Calculated properties

Formula	Space group	Case	Theory	Remark	Formation energy E_f [eV]
Sr2Mg5In3	#115	neutral vacant Mg site (site 4 of 4), 30-atom simulation cell, with respect to the elemental phases	r²SCAN	-	0.58
MgSc2ZrO	#123	neutral vacant Zr site, 40-atom simulation cell, with respect to the elemental phases	r2SCAN+SOC	-	1.34
Mg2RuSn	P63/mmc	neutral Mg-on-Ru antisite, 32-atom cell, from the pure elements	GGA-PBEsol	-	0.64
SrBeAsH	P4/nmm	neutral Sr vacancy, 32-atom cell, from the pure elements	LDA	doubtful: it includes the strain energy of another functional's geometry	5.36